Computed values

We ran r²SCAN on F₆PbTe (No. 14) (remark: without LO-TO splitting) and found that its ω_max(Γ) is 627 cm-1.
When Al₂As₄Ca₃ (No. 15) is calculated with r²SCAN (remark: without LO-TO splitting), the ω_max(Γ) is 368 cm-1.
When As₂BaPt (No. 63) is calculated with r²SCAN (remark: without LO-TO splitting), the ω_max(Γ) is 195 cm-1.
When B₆CaO₁₈Sr₆Zr (No. 148) is calculated with r²SCAN (remark: without LO-TO splitting), the ω_max(Γ) is 1352 cm-1.
When β-AlNi is calculated with r²SCAN (remark: without LO-TO splitting), the ω_max(Γ) is 309 cm-1.
We ran r2SCAN+U on MgMn₅O₈ (No. 119) (remark: without LO-TO splitting) and found that its ω_max(Γ) is 658 cm-1.
We ran r2SCAN+U on Mo₂O₂₃P₄Si₄ (No. 2) (remark: without LO-TO splitting) and found that its ω_max(Γ) is 1262 cm-1.
When Ca2Ta2O7 (Cmcm) is calculated with r²SCAN (remark: has imaginary modes; without LO-TO splitting), the ω_max(Γ) is 909 cm-1.